compound, system, functional, remark, result
"TiN(111), with a full layer of O in the places of the next N", "one impact of a neutral 25 eV Ar atom, incident along the surface normal, on a trajectory passing 0.46 Å from the O atom 0.9 Å above the top and 1.34 Å from the Ti atom at the top, substrate at 0 K, depth measured down from the topmost host atom, negative above it", r2SCAN molecular dynamics, "one trajectory, not a mean", distance from the projectile to its nearest atom (at 1.2 fs) 3.30 Å; distance from the projectile to its nearest atom (at 7.1 fs) 2.66 Å; distance from the projectile to its nearest atom (at 13 fs) 2.05 Å; distance from the projectile to its nearest atom (at 20.4 fs) 1.59 Å; distance from the projectile to its nearest atom (at 23.1 fs) 1.60 Å; distance from the projectile to its nearest atom (at 32.2 fs) 2.05 Å
"F/Si(100)-(2×1) (two F per dimer, one on each atom)", "one impact of a neutral 50 eV Ar atom, polar angle 75° from the surface normal, flight line 0.63 Å from F 1.5 Å over the top and 1.83 Å from F 1.5 Å over the top, slab temperature 0 K, depth = distance below the highest host atom, negative if above", r2SCAN molecular dynamics, "one trajectory, not a mean", distance from the projectile to its nearest atom (at 142.5 fs) 4.08 Å
"α-quartz SiO2(0001) with 9.7 geminal silanols per nm², after adding 2.8 HCl per nm²", "one impact of a neutral 25 eV Ar atom, incidence along the normal, b = 1.83 Å to H at height 1.2 Å above the top and b = 1.46 Å to H at height 0.7 Å above the top, aimed 0.1 Å from the highest Si atom, slab at 0 K, depths referenced to the host's highest atom, positive below, negative above", r2SCAN molecular dynamics, "one trajectory, not a mean", distance from the projectile to its nearest atom (at 38.7 fs) 1.84 Å; distance from the projectile to its nearest atom (at 48.8 fs) 1.71 Å; distance from the projectile to its nearest atom (at 72.2 fs) 2.38 Å; distance from the projectile to its nearest atom (at 123.5 fs) 2.38 Å; distance from the projectile to its nearest atom (at 199.5 fs) 3.16 Å; distance from the projectile to its nearest atom (at 250.7 fs) 3.68 Å
"aminated monoclinic HfO2(001), with 3.8 bridging NH2 and 3.8 bridging OH per nm², after adding 3.8 HF per nm²", "one impact of a neutral 25 eV Ar atom, incident along the normal, on a line that passes 0.12 Å from F 0.3 Å above the top and 1.94 Å from Hf 0.8 Å below the top, slab at 0 K, depths below the host's highest atom, negative above it", r2SCAN molecular dynamics, "one trajectory, not a mean", distance from the projectile to its nearest atom (at 1.2 fs) 3.00 Å; distance from the projectile to its nearest atom (at 7.1 fs) 2.67 Å; distance from the projectile to its nearest atom (at 13 fs) 2.27 Å; distance from the projectile to its nearest atom (at 19 fs) 1.71 Å; distance from the projectile to its nearest atom (at 22.7 fs) 1.55 Å; distance from the projectile to its nearest atom (at 29.2 fs) 1.84 Å
"β-Si3N4(0001) slab functionalized with 6.0 NH2 and 6.0 NH per square nanometre, onto which 5.3 HCl per square nanometre were added", "one impact of a neutral 50 eV Ar atom, incidence along the normal, b = 1.22 Å to H at height 4.1 Å above the top and b = 0.33 Å to H at height 3.1 Å above the top, aimed 0.1 Å from the highest Si atom, slab at 0 K, depths referenced to the host's highest atom, positive below, negative above", r2SCAN molecular dynamics, "one trajectory, not a mean", distance from the projectile to its nearest atom (at 24.3 fs) 1.98 Å; distance from the projectile to its nearest atom (at 30.1 fs) 2.08 Å; distance from the projectile to its nearest atom (at 63.2 fs) 2.01 Å; distance from the projectile to its nearest atom (at 150.1 fs) 2.15 Å; distance from the projectile to its nearest atom (at 273 fs) 2.36 Å; distance from the projectile to its nearest atom (at 379.4 fs) 3.40 Å
clean Ru(0001), "one impact of a neutral 5 eV Cl atom, at normal incidence, aiming point 0.1 Å from the highest Ru atom, line of incidence 0.10 Å from surface Ru and 1.48 Å from Ru at a depth of 2.0 Å, substrate at 0 K, depths relative to the highest substrate atom, positive into the substrate", r2SCAN molecular dynamics, "one trajectory, not a mean", distance from the projectile to its nearest atom (at 75.5 fs) 3.63 Å; distance from the projectile to its nearest atom (at 101.3 fs) 3.92 Å; distance from the projectile to its nearest atom (at 181.7 fs) 4.05 Å; distance from the projectile to its nearest atom (at 262.1 fs) 3.58 Å; distance from the projectile to its nearest atom (at 334.1 fs) 2.17 Å; distance from the projectile to its nearest atom (at 392.2 fs) 2.47 Å
(100) face of MgO with no adsorbed species, "one impact of a neutral 25 eV Ar atom, perpendicular impact aimed 0.62 Å off a top O and 1.48 Å off a top Mg, slab held at 0 K, depths counted downward from the highest host atom, negative above it", r2SCAN molecular dynamics, "one trajectory, not a mean", distance from the projectile to its nearest atom (at 1.2 fs) 3.82 Å; distance from the projectile to its nearest atom (at 7.1 fs) 3.18 Å; distance from the projectile to its nearest atom (at 13 fs) 2.55 Å; distance from the projectile to its nearest atom (at 19.1 fs) 1.97 Å; distance from the projectile to its nearest atom (at 26.1 fs) 1.69 Å; distance from the projectile to its nearest atom (at 42.1 fs) 2.09 Å
"Mo(110) + 0.5 ML O (3-fold hollow, 2×1)", "one impact of a neutral 15 eV Ar atom, polar angle 0°, aim offset 0.1 Å from the middle of the largest open gap between the top atoms, incoming line 1.57 Å from Mo (0.1 Å below top) and 1.60 Å from Mo (0.1 Å below top), 0 K substrate, depths below the host's highest atom, negative above it", r2SCAN molecular dynamics, "one trajectory, not a mean", distance from the projectile to its nearest atom (at 1.3 fs) 3.80 Å; distance from the projectile to its nearest atom (at 8.9 fs) 3.36 Å; distance from the projectile to its nearest atom (at 16.6 fs) 3.00 Å; distance from the projectile to its nearest atom (at 24.5 fs) 2.54 Å; distance from the projectile to its nearest atom (at 33.1 fs) 2.09 Å; distance from the projectile to its nearest atom (at 40 fs) 1.92 Å